Computed values

compound  space group  system  theory  remark  result
zinc–platinum neutral-atom pair in isolation  -  lowest-energy electronic solution found, interaction potential in units of the bare nucleus–nucleus Coulomb energy  scalar-relativistic r2SCAN  not checked against measurements; lacks spin-orbit coupling, which matters here  screening function of the repulsive pair potential at 1 Å 0.00518; screening function of the repulsive pair potential at 1.1 Å 0.00357; screening function of the repulsive pair potential at 1.2 Å 0.00244; screening function of the repulsive pair potential at 1.3 Å 0.00165; screening function of the repulsive pair potential at 1.4 Å 0.00109; screening function of the repulsive pair potential at 1.5 Å 0.000693
amorphous oxide with a metal composition of In:Ga:Zn = 2:3:1  -  O atom (bonded to 1 In, 1 Ga and 1 Zn; 2.84 Å from the defect) at an O vacancy holding one H (charge -1; as H on metal; the missing O was bonded to 2 In, 1 Ga and 1 Zn; nearest metals In at 1.5 Å, In at 1.8 Å, In at 2.6 Å, In at 2.8 Å and Ga at 3.4 Å)  LAK on r2SCAN geometries  such values missed their lab check; a learned potential made the glass; metals trap two of the electrons, and in HSE06 such forms are almost never as stable as charge +1  C_Q(¹⁷O) 4.84 MHz
amorphous Si40O70 (SiOₓ, x = 1.75)  -  reaction Si-O + H2O → Si-OH + H-O of one molecule with one Si-O bond, attack at the Si of one SiO4 unit, 1.62 Å bond taken as typical, leaving O shared by 2 Si with a bridging angle of 127°  r2SCAN+rVV10  this method missed its lab check on reaction energies; the glass is a bond-switching model  Gibbs free energy of reaction at 25 °C with each gas at 1 bar 1.08 eV; Gibbs free energy of reaction at 400 °C with each gas at 1 bar 1.69 eV; Gibbs free energy of reaction at 900 °C with each gas at 1 bar 2.45 eV
InGaZnO4 (amorphous)  -  Ga atom (neighbours O at 1.81, 1.82, 1.86 and 1.90 Å; nearest metal Zn at 3.09 Å; 2.46 Å from the defect) at interstitial H (charge +1; as a hydroxyl; nearest metals Ga at 2.5 Å, Ga at 2.6 Å, In at 2.6 Å, Ga at 2.9 Å and Zn at 3.1 Å)  LAK ΔSCF on r2SCAN geometries  not checked against measurements; a learned potential made the glass; without the cell's charged background, about 0.2 eV higher per unit of positive charge  EB(Ga 2p) − ⟨EB(Ga 2p, defect-free film)⟩ 0.32 eV
Zn impurity at the hcp Ru (11-22)[1-100] symmetric tilt GB  -  solute coverage 1.06 atoms/nm²  GGA-PBEsol  the same calculation in r2SCAN missed its lab check  minimum segregation energy over all sites, relative to the most stable bulk Ru site (negative if bound) -0.36 eV
Al2Sr3Si2  Immm  crystal structure from r²SCAN, cell edges a, b, c in order of increasing length  r2SCAN + spin-orbit coupling + Boltzmann transport with a constant mean free path  the same calculation in r2SCAN missed its lab check; so anisotropic that a polycrystal's value can lie far from the mean  nH(295 K) from the magnitude of the mean Hall coefficient 5.10 ×10²² cm⁻³; Hall mobility per nanometre of carrier mean free path (T = 295 K) 0.282 cm²/(V s)
gaseous InHFCl⁻  -  doublet, anion of: chlorofluorohydridoindium  ωB97X-D3(BJ)  -  harmonic vibrational frequency of mode 1 of 6 (ascending order) 115 1/cm; harmonic vibrational frequency of mode 2 of 6 (ascending order) 272 1/cm; harmonic vibrational frequency of mode 3 of 6 (ascending order) 440 1/cm; harmonic vibrational frequency of mode 4 of 6 (ascending order) 449 1/cm; harmonic vibrational frequency of mode 5 of 6 (ascending order) 474 1/cm; harmonic vibrational frequency of mode 6 of 6 (ascending order) 1553 1/cm
w-AlN:Gd with Gd at 8.33% of cation sites  -  (0001) epitaxial film, biaxial strain of +3%, alloy modelled by one Al44Gd4N48 SQS, spatially uniform P reversal passing through hexagonal BN-like layers  r2SCAN+rVV10  -  spontaneous polarization Ps (half the switched charge along c) 112.7 μC/cm²; mean anion–cation relative displacement 1.047 Å; anion effective charge Z_eff averaged over its displacement -3.05 e
SiH3N(CH3)2 + CH3 → SiH3N(CH2)(CH3) + CH4 (abstraction, gas phase)  -  -  ωB97X-D3(BJ)  -  d(C–H) of the new bond in the second product 1.10 Å; Mayer bond order (MBO) of the newly formed C–H bond in the second product 1.00; Hirshfeld partial charge q(C) in the second product -0.17 e
OH-terminated amorphous HfO2 (6.7 OH nm⁻²)  -  reaction O-H* + HfI4 → O-HfI3* + HI at a full inhibitor layer of ethanol (bound by EtOH + OH* → C2H5O* + H2O; 5.9 per nm²), 1.19 nm² surface unit cell  optB88-vdW//r2SCAN+rVV10  not checked against measurements; one patch of a glass that a learned potential made; the separated products may be too high  ΔE_rxn (separated reactants → separated products) -0.05 eV
gas-phase reaction Ti(OMe)4(NMe3) → Ti(OMe)4 + NMe3  -  -  a collision-limit estimate on ωB97M-V//PBE0-D3(BJ)  not checked against measurements  common logarithm of an upper bound on the high-pressure-limit rate constant in s⁻¹ at 200 °C 12.4
a free-standing (110) film of 8 cation layers cut from cubic (fluorite, Fm-3m) CeO2  -  with 4 HF taken up on each face per 42 Å² cell  r2SCAN+rVV10  not checked against measurements  γ_surf (mean of both faces, relative to the crystal and free HF at 0 K) -1.0 J/m2; energy relative to the bulk cubic (fluorite, Fm-3m) phase and free HF at 0 K -312.0 meV per cation; E_ads per HF on the clean slab (negative if exothermic) -1.556 eV
α-cristobalite SiO2(101) with 4.9 single Si-OH groups per nm²  -  reaction O-Hf(NEtMe)3* + H2O + H2O → O-Hf(NEtMe)2(OH)* + HNEtMe + H2O (co-reactant's ligand exchange; following O-H* + Hf(NEtMe)4 → O-Hf(NEtMe)3* + HNEtMe; the grafted Hf is bonded to one O and one OH of the surface), surface cell area 1.63 nm²  RPBE//r2SCAN+rVV10  not checked against measurements  co-adsorption energy of both molecules before reaction, negative if bound -0.51 eV; ΔE_rxn from the separated reactants to the separated products -0.96 eV; best-site reaction energy including product desorption, from separated reactants to separated products (best of the sites found) -1.20 eV; reaction energy excluding product desorption (separated reactants to adsorbed products) -0.56 eV; energy required to desorb both gaseous products -0.40 eV
fourth transition state in the aqueous cleavage of the Si-O bond of Si(NH2)2(OH)-OSiH3 (a cluster model of silicon oxynitride) by acid hydrolysis with H3O⁺  -  3 further explicit waters, etchant at 1 mol/L, associative path; at this point: Si-O forms  ωB97M-V/SMD//B3LYP-D4  -  Si–O(leaving group) Wiberg bond index 0.65; charge of the central Si in Knizia's intrinsic atomic orbital scheme 1.82 e; leaving-oxygen IAO charge -1.03 e; WBI of the forming Si–O bond 0.16
silver–tin neutral-atom pair in isolation  -  lowest electronic state located, positive if the negative end points away from Sn  scalar-relativistic r2SCAN  -  electric dipole moment μ(r = 0.35 Å) -1.29 D; electric dipole moment μ(r = 0.4 Å) -1.30 D; electric dipole moment μ(r = 0.45 Å) -1.56 D; electric dipole moment μ(r = 0.5 Å) -2.05 D; electric dipole moment μ(r = 0.6 Å) 1.11 D; electric dipole moment μ(r = 0.7 Å) 0.87 D
the gas-phase dissociative ionization e⁻ + ZnMe(NEt2) → ZnMe + NEt2⁺ (rearranged) + 2 e⁻  -  -  r2SCAN-D4//ωB97X-D3(BJ)  not checked against measurements  thermochemical threshold at 0 K 8.14 eV